First-principles data

MoPt9Cu2 in P4/mmm | r2SCAN | elastic shear modulus 90.3 GPa | Young's modulus (Y) 243 GPa | ν 0.34 | density ρ 18.7 g/cm³ | hydrostatic bulk modulus 258 GPa | universal anisotropy factor A_U 0.33
sodium closo-dodecaborate in P2_1/c | r2SCAN | elastic shear modulus 6.7 GPa | Young's modulus (Y) 17.4 GPa | ν 0.29 | density ρ 1.22 g/cm³ | hydrostatic bulk modulus 12.6 GPa | universal anisotropy factor A_U 1.5
Ti3Cu3C in Fd-3m | r2SCAN | elastic shear modulus 83.4 GPa | Young's modulus (Y) 215 GPa | ν 0.29 | density ρ 6.48 g/cm³ | hydrostatic bulk modulus 172 GPa | universal anisotropy factor A_U 0.03
GdIr2B2 in Fddd | r2SCAN | elastic shear modulus 52.1 GPa | Young's modulus (Y) 144 GPa | ν 0.38 | density ρ 12.7 g/cm³ | hydrostatic bulk modulus 207 GPa | universal anisotropy factor A_U 3.4